Compound  Space group  Case  Method  Remark  Result  lab value
InGaS2  -  two-dimensional crystal, on the lattice of InGaSe2  HSEsol  doubtful  electron affinity 4.9 eV  -
Ir3Cu5  Cmm2  on the lattice of Ir3Co5  DFT (PBEsol)  -  mean distance to the nearest neighbour 2.495 Å; mean distance from the Cu site to its 12 nearest neighbours 2.558 Å  -
TaSiC2  P63mc  -  DFT (PBE)  -  elastic constant C33 395.3 GPa; elastic constant C44 58.59 GPa  -
CdIn2Se4 (cadmium indium selenide)  I-42m  +2.4% biaxial strain in the (001) plane  DFT (PBEsol)  -  strain normal to the (001) plane -2.767 %  -
Hg2SeS  P-4m2  -  DFT (PBEsol)  -  volume 27 Å³ per atom  -
Hg5S3Te2  I4/mmm  -  PET-OMat-S (machine-learned potential)  -  lowest optical phonon at the zone centre (negative if imaginary) -49.93 cm⁻¹  -
Nb2WSnSe8  Imm2  -  GFN1-xTB (tight binding)  doubtful: it relaxed to a cell whose proportions differ from the given one's by over 8%  volume 20 Å³ per atom  -
α-cobalt  P63/mmc  -  DFT (PBE)  -  net moment 1.6 μB per atom  saturation moment per atom 1.72 μB (from saturation magnetisation)
HfSn2S4Se2  -  two-dimensional crystal  HSE06@PBE  doubtful  ionization potential 6.9 eV  -
Rb5AgSe3  P-62m  -  DFT (PBE)  -  computed smallest direct gap 0.955 eV  -
Gd2Ru3Fe3Si4  P2/m  -  revPBE+U  -  net moment 1.5 μB per atom  -
SrLuCuS3  Cmcm  -  DFT (PBE)  doubtful: it includes the strain energy of another functional's geometry  energy of formation -1.7 eV per atom  -